{"compound": "Al on Ti's site in a stack of amorphous ZrO2 between TiN(001) electrodes with 5.2 more O per nm²", "system": "in the electrode's outer plane at interface 1, at a site bonded to 5 N + 1 O, 8.6×10¹³ per cm²", "method": "DFT-PBEsol", "remark": "one site in one model; not checked against measurements", "defect formation energy with EF at the electrode's Fermi level, referenced to bulk fcc Al and hcp Ti [eV]": 1.65}
{"compound": "amorphous Ga-Zn oxide (Ga:Zn = 1:2)", "system": "O atom (bonded to 2 Ga and 1 Zn at 1.80 to 1.96 Å), defect-free, quenched sample 7", "method": "r2SCAN with semicore states", "remark": "such values missed their lab check; a learned potential made the glass", "¹⁷O NMR quadrupolar coupling parameter C_Q [MHz]": 5.37}
{"compound": "reaction Ir(acac)3(g) + 18 HCOOH(g) → Ir(s) + 33 CO(g) + 39/2 H2(g) + 9 H2O(g)", "system": "acac: acetylacetonate", "method": "ωB97M(2) with measured sublimation enthalpies", "remark": "the same calculation in ωB97M-V missed its lab check", "ΔHr at 298 K [eV]": 22.52}
{"compound": "adsorbed N monomer on ML 1T-HfS2", "method": "r2SCAN+rVV10", "remark": "this method missed its lab check on barriers; the adatom is metastable, as it's lower once it enters or rearranges the surface; it may sink or react before it hops; may depend on the cell and k-mesh", "lowest hopping diffusion barrier [eV]": 1.314}
{"compound": "CH2OH adsorbed on Mo(321) precovered with 9.0 CO per nm²", "system": "1.11 nm² cell", "method": "optB88-vdW//rev-vdW-DF2", "remark": "the same calculation in rev-vdW-DF2 missed its lab check on clean surfaces; the layer rearranges into a higher form than its reference, and a lower one may exist; the layer has a lower arrangement that the search missed; the search may have missed a lower arrangement of the layer", "reaction energy to form it from the gases CH4, H2O and H2 [eV]": 0.71, "E_ads − E_ads(clean surface), positive if weaker [eV]": 0.43}
{"compound": "c-elemental silicon", "system": "substitutional Au atom paired with a substitutional Te atom, charge +1, spin 1, about C3v symmetry, nucleus: Si with 4 Si at 2.35 to 2.36 Å, 7.71 Å from the atom with the most spin, mean of 6 alike", "method": "DFT-HSE06", "remark": "the ground state is unsure; the isotropic part lacks core polarization", "A_iso(²⁹Si) [MHz]": -3.41, "axial component b of the ²⁹Si hyperfine tensor (A∥ = a + 2b) [MHz]": -1.03}
{"compound": "(Be, Ge)-codoped w-GaN with Be on 25% and Ge on 25% of cation sites", "system": "stress-free, one quasi-random Ga24Be12Ge12N48 cell", "method": "DFT (LDA)", "remark": "not checked against measurements", "ε⊥^S (static, E ⊥ c)": 10.18, "static dielectric constant parallel to c at constant strain, ε∥^S": 11.18}
{"compound": "Ce-substituted Pca2₁ Hf0.5Zr0.5O2, 12.5% of cation sites", "system": "(111) film at +2% biaxial strain, one quasi-random Hf14Zr14Ce4O64 cell, uniform polarization reversal through the tetragonal structure", "method": "DFT-PBEsol", "remark": "the same calculation in r2SCAN+rVV10 missed its lab check; real films switch at far lower fields", "forward-switching intrinsic Ec, from the steepest gradient of the energy–polarization path [MV/cm]": 7.5, "ideal coercive field from the steepest point of the switching energy profile, backward [MV/cm]": 6.9}
{"compound": "clean Ru(0001)", "system": "ordered monolayer of C6H6O (R-OH → RO* + ½ H2, R = phenyl), 3.17 molecules per nm², 1 per cell", "method": "rev-vdW-DF2", "remark": "a ring has leant over, and binds through its carbons", "mean number of adsorbate–substrate bonds [per molecule]": 6, "adsorbate–surface O–Ru bond length [Å]": 2.10, "average C(molecule)–Ru(surface) bond distance [Å]": 2.46}
{"compound": "bare Rh(111)", "system": "band of the symmetric Rh-C stretch of CH3 bonded to two Rh (one mode per cell) at the reacting site after the step OMe* → O* + CH3* (earlier: OMe is adsorbed alone), 1.0 nm² cell", "method": "r2SCAN+rVV10", "remark": "not checked against measurements; the product may have lower forms", "IR intensity per cell with the field normal to the surface [km/mol]": 0.2}
{"compound": "bromine transfer from SiBr3Cl* to the Sc/Si-terminated ScSi(010) surface (c < a < b axis convention) to give SiBr2Cl* and Br*", "method": "r2SCAN+rVV10//rev-vdW-DF2", "remark": "the same calculation in rev-vdW-DF2 missed its lab check; it probably has a faster way to split; the saddle is mainly another motion than the bond's breaking", "Ea from the adsorbed reactant [eV]": 0.00, "transition-state energy referenced to the vapor-phase reactant [eV]": -3.13}
{"compound": "CdF2 (111)", "system": "reaction Cd* + 2 F* + SiI4(g) → Cd vacancy + CdFI(g) + SiFI3(g) at a top Cd atom (originally bonded to 7 F), 1.50 nm² cell", "method": "r2SCAN+rVV10", "remark": "this method missed its lab check on which materials etch", "overall ΔE per removed atom [eV]": 2.93}
{"compound": "outward oxygen transport at the (100)-oriented copper surface", "system": "the most weakly bound atom of an adsorbed layer of 5.1 O atoms/nm² (3 per cell), with the others left on the surface, from its most stable site up to 2.15 Å deep to that on the surface", "method": "rev-vdW-DF2 + harmonic transition-state theory", "remark": "not checked against measurements", "log₁₀(k/s⁻¹) at 200 °C": 8.1, "log₁₀(k/s⁻¹) at 300 °C": 8.9, "log₁₀(k/s⁻¹) at 400 °C": 9.5}
{"compound": "(Ca, Ti)-codoped w-AlN with Ca on 16.7% and Ti on 16.7% of cation sites", "system": "(0001) film at 0% biaxial strain, one quasi-random Al32Ca8Ti8N48 cell, uniform polarization reversal through the layered hexagonal structure", "method": "r2SCAN+rVV10", "remark": "not checked against measurements", "activation barrier for ferroelectric switching [meV per formula unit]": 334.7, "end-point energy difference of the switching path (final minus initial) at fixed dopant arrangement [meV per formula unit]": -5.3, "c-axis spontaneous polarization, half the polarization change on switching [μC cm⁻²]": 118.8}
{"compound": "MgO", "space_group": "Fm-3m", "system": "Ga on Mg's site next to interstitial H, charge -2", "method": "DFT-r2SCAN", "remark": "such values missed their lab check, which had only other elements; the frozen core may make Mg's shifts 10 to 20% too large", "initial-state Mg 2p core-level binding-energy shift relative to the perfect crystal, averaged over 3 atoms 2.2 Å from the defect center [eV]": -0.53, "initial-state Mg 2p core-level binding-energy shift relative to the perfect crystal, averaged over 4 atoms 3.1 Å from the defect center [eV]": -0.83, "Mg 2p binding energy shift relative to defect-free bulk in the initial-state approximation (single atom 4.9 Å from the defect centre) [eV]": -1.04}
{"compound": "monoclinic HfO2", "space_group": "P21/c", "system": "Sr on Hf's site next to interstitial Cu, charge +2, spin 1/2, about C1 symmetry, nucleus: Hf with 7 O at 2.01 to 2.45 Å, 2.04 Å from the atom with the most spin", "method": "DD-PBE0 on HSE06 geometries", "integrated spin magnetization in the atom's Voronoi volume [electrons]": -0.014}
{"compound": "SiI2OCH(CH2N(CH3)2)(CH3)(ads) → SiIOCH(CH2N(CH3)2)(CH3)(ads) + I(ads) on NiSi(010) with Ni/Si termination (axes b < a < c)", "method": "harmonic transition-state theory on rev-vdW-DF2", "remark": "this method missed its lab check on barriers; the surface itself rearranges", "log10 of the forward rate constant in s⁻¹ at 200 °C": 11.6, "log10 of the forward rate constant in s⁻¹ at 300 °C": 11.8, "log10 of the forward rate constant in s⁻¹ at 400 °C": 11.9}
{"compound": "monoclinic zirconium(IV) oxide", "space_group": "No. 14", "system": "Ag replacing Zr, charge 0, spin 1/2, about C1 symmetry, nucleus: Zr with 7 O at 2.08 to 2.18 Å, 2.08 Å from the atom with the most spin", "method": "PBEsol on HSE06 geometries", "remark": "a lower, rearranged state exists; the isotropic part is numerically unsure by about 3 MHz; the isotropic part lacks core polarization", "⁹¹Zr isotropic hyperfine coupling constant [MHz]": 11.5}
{"compound": "vanadium-doped germanium (Fd-3m) with a substitutional dopant concentration of 6.8×10²⁰ cm⁻³ (1.56 at.%)", "system": "periodic array of neutral dopants, at the undoped r2SCAN lattice, no spin-orbit coupling, conduction band edge taken at L", "method": "HSE06 on r2SCAN geometries", "remark": "not checked against measurements", "band centre of the lowest spin-majority V d band within the conduction band, measured from the valence band maximum [eV]": 0.910, "E_min(V d, majority spin, CB) − E_VBM [eV]": 0.910, "E_top − E_VBM of the lowest majority-spin V d resonance in the conduction band [eV]": 0.910, "electron occupancy of the lowest spin-up (majority) V d level in the conduction band [%]": 0.0, "vanadium share of the lowest majority-spin V d band in the conduction band [%]": 26}
{"compound": "Sn segregated at the Σ5 (210)[001] symmetric tilt grain boundary in bcc W", "system": "substituting on the most compressed W site, one solute atom per 0.90 nm²", "method": "DFT-r2SCAN", "remark": "this method missed its lab check", "energy of the segregated solute minus that of the solute on a substitutional site in bulk W [eV]": -0.35}
{"compound": "Bi_1 on clean TaC(100)", "method": "r2SCAN+rVV10", "remark": "this method missed its lab check on metal adatoms", "atomic adsorption energy with respect to the isolated atom (negative means binding) [eV]": -2.839}
{"compound": "amorphous 2:3:1 indium-gallium-zinc oxide", "system": "O atom (bonded to 3 In and 1 Ga; 2.33 Å from the defect) at an O vacancy (charge +2; the missing O was bonded to 4 In; nearest metals In at 2.2 Å, In at 2.4 Å, In at 2.6 Å, Ga at 2.7 Å and In at 2.8 Å)", "method": "DFT-r2SCAN", "remark": "such values missed their lab check; a learned potential made the glass", "¹⁷O NMR quadrupolar coupling parameter C_Q [MHz]": 4.60, "EFG tensor asymmetry": 0.62}
{"compound": "LiF (100)", "system": "ligand transfer F* + Si(CH3)3(OCH3) → OCH3* + SiF(CH3)3, which hands OCH3 to a top Li atom (originally bonded to 5 F), 1.18 nm² cell", "method": "HSE06-D3(BJ)//r2SCAN+rVV10", "remark": "r2SCAN+rVV10 missed its lab check on barriers; a lower path may exist; a surface atom is also pulled from its site", "activation energy Ea, referenced to the adsorbed state [eV]": 2.21, "ETS − E_separated reactants [eV]": 1.44, "ETS − E_products(ads) [eV]": 0.23}
{"compound": "amorphous In-Ga oxide (In:Ga = 1:5)", "system": "Ga atom (bonded to 4 O; 3.55 Å from the defect) at an O vacancy holding two H (charge +2; as one H on metal and a hydroxyl; the missing O was bonded to 1 In and 2 Ga; nearest metals Ga at 1.8 Å, Ga at 1.9 Å, In at 2.3 Å, Ga at 3.1 Å and Ga at 3.3 Å)", "method": "DFT-r2SCAN", "remark": "such values missed their lab check; a learned potential made the glass", "⁷¹Ga C_Q [MHz]": -25.7, "EFG tensor asymmetry": 0.65}
{"compound": "α-aluminum(III) oxide", "space_group": "No. 167", "system": "As replacing Al, net spin 0 μB at charge -2 and 1 μB at charge -3", "method": "DFT-r2SCAN", "remark": "one charge is never the lowest (negative U); this method missed its lab check", "charge-state transition level (2-/3-) referenced to the VBM [eV]": 6.90, "charge-state transition level (2-/3-) under the CBM [eV]": 0.25}
{"compound": "4H-SiC:Ti (P63mc, 1.56% of C sites, [Ti] = 7.6×10²⁰ cm⁻³)", "system": "periodic array of neutral dopants, site beside 4 Si (quasi-cubic), at the undoped r2SCAN lattice, site symmetry m", "method": "DFT-r2SCAN", "remark": "not checked against measurements", "mean Ti nearest-neighbour bond length [Å]": 2.335, "shortest distance from Ti to an atom in its first coordination shell [Å]": 2.235, "maximum nearest-neighbour distance of Ti [Å]": 2.663, "Ti off-center displacement [Å]": 1.05, "average first-shell distance around the replaced atom in the undoped lattice [Å]": 1.887, "average linear lattice strain if the cell were allowed to relax [%]": 0.348}
{"compound": "amorphous In-Zn oxide (In:Zn = 1:3)", "system": "O atom (bonded to 4 Zn; 2.83 Å from the defect) at an O vacancy holding two H (charge 0; as two H on metals; the missing O was bonded to 3 In and 1 Zn; nearest metals In at 1.7 Å, Zn at 2.3 Å, In at 2.4 Å, In at 2.7 Å and In at 3.6 Å)", "method": "HSE06 on r2SCAN geometries", "remark": "such values missed their lab check; a learned potential made the glass", "¹⁷O NMR quadrupolar coupling parameter C_Q [MHz]": 2.91}
{"compound": "O on N's site with added H near the interface of Al2SiO5 on GaN(0001)", "system": "4.1 Å into the GaN from interface 1, the Ga face, (0001), of GaN against Al2SiO5", "method": "HISS", "remark": "one site in one model; not checked against measurements", "dissociation energy for release of a free H atom, defect charge q = +1 in both initial and final states [eV]": -0.44, "H binding energy Eb (free-atom reference, positive if bound, EF at the GaN CBM) [eV]": 1.93}
{"compound": "NbN", "space_group": "P-6m2", "system": "Ni on Nb's site", "method": "RPBE on r2SCAN geometries", "remark": "not checked against measurements", "dissolution energy of Ni with elemental bulk Ni and Nb as reference states [eV]": 3.21}
{"compound": "Al0.25Ga0.75N/Si3N4 heterostructure formed on the polar surfaces of Al0.25Ga0.75N", "system": "Ga atom (bonded to 3 N at 1.85 to 1.88 Å; 2.4 Å from the defect's centre; 4.1 Å into the Al0.25Ga0.75N from the interface at the N face (000-1) of Al0.25Ga0.75N) at an N vacancy (charge +3; 3.3 Å into the Al0.25Ga0.75N from the interface at the N face (000-1) of Al0.25Ga0.75N) in a stack", "method": "HSE06 ΔSCF", "remark": "atoms' shifts narrowly missed their lab check; one small model of the interface; not converged with the cell's size", "Ga 2p core-level shift relative to the same atom in the defect-free structure [eV]": 1.81}
{"compound": "MgF2(110)", "system": "ligand transfer F* + SiBr4 → Br* + SiFBr3, which hands Br to a top Mg atom (originally bonded to 5 F), 1.58 nm² cell", "method": "r2SCAN+rVV10", "remark": "the ligand ends on another atom", "r(Br-Mg) in the product, atoms meant to bond [Å]": 3.90}
{"compound": "wurtzite aluminium nitride", "space_group": "No. 186", "system": "Li replacing Al paired with Si replacing Al, charge -1", "method": "DFT-r2SCAN", "Bader partial charge q on one nitrogen atom lying 1.1 Å from the defect center [e]": -2.34, "average net Bader charge of 2 nitrogen atoms at a distance of 2.4 Å from the defect centre [e]": -2.38, "Bader partial charge q on one nitrogen atom lying 2.5 Å from the defect center [e]": -2.35, "Bader partial charge q on one nitrogen atom lying 2.6 Å from the defect center [e]": -2.35, "average net Bader charge of 2 aluminum atoms at a distance of 2.6 Å from the defect centre [e]": 2.40, "Bader partial charge q on one aluminum atom lying 2.7 Å from the defect center [e]": 2.40}